First-principles data

Crystal & Space group & Case & Method & Remark & Result \\
\hline
Mo2ULi2O10 & No. 2 & Vac_O⁰ defect (site 2 of 5), 30-atom cell, μ_i = μ_i(pure element) & HSE06 & doubtful: it includes the strain energy of another functional's geometry & formation enthalpy 4.96 eV \\
ordered Mg0.5Hg0.5S & No. 31 & - & PET-OMAD-S (machine-learned potential) & - & incompressibility 57 GPa \\
PtAu3Ag4 & P-1 & - & r²SCAN & - & N(E) within ~0.4 eV of E_F 0.311 states/eV per atom \\
MgTiTa & P4/nmm & - & MACE-MPA-0 (machine-learned potential) & - & stiffness matrix element C44 55.75 GPa; ν_H 0.329 \\
OsCs2O2F4 & No. 139 & N_O defect, 1 in every 8 substituted & r²SCAN & doubtful: two programs disagree under PBEsol & max. atomic spin moment m_s 0.849 μB \\
Bi2GaAlCd2Te2 & No. 6 & - & r²SCAN & - & ρ 6.150 g/cm^3; average nearest-neighbour interatomic distance 2.737 Å; average distance from Ga to its 4 nearest neighbors 2.743 Å; average distance from Al to its 4 nearest neighbors 2.738 Å \\
Ag2TeI4 & No. 87 & (100) surface, t_film = 4.0 Å & HLE17 & - & work function Φ 7.05 eV \\
TaCoBaO5 & No. 15 & - & GGA-PBEsol & - & lowest zone-center optical phonon frequency (negative if imaginary) 44.49 1/cm \\